reaction Ir(CH2CHCHCH2)(Cp)* → Ir(CH2CHCCH2)(Cp)* + H* on Ir(111) | harmonic transition-state theory on r2SCAN+rVV10//rev-vdW-DF2 (remark: the same calculation in rev-vdW-DF2 missed its lab check on barriers) | decadic logarithm of the forward rate coefficient in s⁻¹ at 200 °C: 11.8 | decadic logarithm of the forward rate coefficient in s⁻¹ at 300 °C: 12.1 | decadic logarithm of the forward rate coefficient in s⁻¹ at 400 °C: 12.4 | log10 of the reverse rate coefficient in s⁻¹ per surface site at 300 °C, for unit coverages of the reacting species: -19.0 | log10 of the reactive sticking coefficient at 300 °C: 0.0
MoO2Cl2* + Si* → MoO2Cl* + SiCl* step on the (110) surface of Mo | harmonic transition-state theory on rev-vdW-DF2 (remark: this method missed its lab check on barriers; only an estimate, as no saddle converged) | log10 of the forward rate constant in s⁻¹ at 200 °C, per site at unit coverages: -2.3 | log10 of the forward rate constant in s⁻¹ at 300 °C, per site at unit coverages: 0.4 | log10 of the forward rate constant in s⁻¹ at 400 °C, per site at unit coverages: 2.2 | log10 of the reverse rate coefficient in s⁻¹ per surface site at 300 °C, for unit coverages of the reacting species: 4.0
cyclo[C(CHC)CH(O)CHCHCHCH]* + O* → cyclo[C(CHC)CH(O)CHCCHCH]* + OH* on Ru(10-11) | harmonic transition-state theory on r2SCAN+rVV10//rev-vdW-DF2 (remark: the same calculation in rev-vdW-DF2 missed its lab check on barriers) | log10 of the forward rate constant in s⁻¹ at 200 °C, per site at unit coverages: -1.6 | log10 of the forward rate constant in s⁻¹ at 300 °C, per site at unit coverages: 1.0 | log10 of the forward rate constant in s⁻¹ at 400 °C, per site at unit coverages: 2.8 | log10 of the reverse rate coefficient in s⁻¹ per surface site at 300 °C, for unit coverages of the reacting species: 5.2
the reaction SiH4* → SiH3* + H* on Rh(111) precovered with 4.0 Cl per nm², 1.01 nm² cell | harmonic transition-state theory on optB88-vdW//rev-vdW-DF2 (remark: the same calculation in rev-vdW-DF2 missed its lab check on clean surfaces' barriers; an adsorbed state may be short-lived; it may split as it lands; no saddle was found on the path; further bonds break past the saddle) | decadic logarithm of the forward rate coefficient in s⁻¹ at 200 °C: 12.2 | decadic logarithm of the forward rate coefficient in s⁻¹ at 300 °C: 12.4 | decadic logarithm of the forward rate coefficient in s⁻¹ at 400 °C: 12.6